With r2SCAN, we obtain for Rb2NaHoF6 [I4/m] an average on-site harmonic force constant for rubidium of 31 N/m, an average on-site harmonic force constant for sodium of 71 N/m, an average on-site harmonic force constant for holmium of 329 N/m and an average on-site harmonic force constant for fluorine of 83 N/m.
Calculations on rhombohedral RuLi4H6 [No. 167] with r2SCAN yield an average on-site harmonic force constant for lithium of 45 N/m, an average on-site harmonic force constant for ruthenium of 492 N/m and an average on-site harmonic force constant for hydrogen of 78 N/m.
With r2SCAN, we obtain for tetragonal Sn2Ga2Ca3SiO12 [No. 142] an average on-site harmonic force constant for calcium of 134 N/m, an average on-site harmonic force constant for gallium of 361 N/m, an average on-site harmonic force constant for tin of 448 N/m, an average on-site harmonic force constant for silicon of 690 N/m and an average on-site harmonic force constant for oxygen of 244 N/m.
With r2SCAN+U, we obtain for trigonal ZrU2K3O9 [No. 156] an average on-site harmonic force constant for potassium of 42 N/m, an average on-site harmonic force constant for uranium of 550 N/m, an average on-site harmonic force constant for zirconium of 298 N/m and an average on-site harmonic force constant for oxygen of 138 N/m.